First-principles data

r2SCAN+SOC gives a neutral Nb monovacancy in K2NbRuO6 (Fm-3m, no. 225) (40-atom cell, from the pure elements) (remark: doubtful: it includes the strain energy of another functional's geometry) a defect formation enthalpy ΔHf of 10.59 eV.
MACE-MPA-0 (machine-learned potential) gives ScCr2Ga4 (I4/mmm, no. 139) an incompressibility of 107 GPa.
r²SCAN predicts that a (11-20)-oriented surface of BaRhCu2 (R3m, no. 160) (8.6 Å film) has a density of states within about 0.2 eV of the Fermi energy of 0.504 states/eV per atom.
HSE predicts that a (010)-oriented surface of YHOS (P2_1/m, no. 11) (3.9 Å film) has an electron affinity of 1.58 eV.